Calculated properties

compound, space group, system, theory, result
Ti3RuCoCu, P4mm, "W_{Ti} (next to 4 Co, 4 Ru and 6 Ti), on 1 of 12 sublattice sites", LDA, electronic DOS in a window of about ±0.4 eV centered on the Fermi energy 0.958 states/eV per atom
NbMo4WCN5, Pm, -, r2SCAN, electronic DOS in a window of about ±0.4 eV centered on the Fermi energy 0.424 states/eV per atom; energy relative to the composition-weighted average of NbW5CN5 and NbMo5CN5 in their Pm forms -11.54 meV atom⁻¹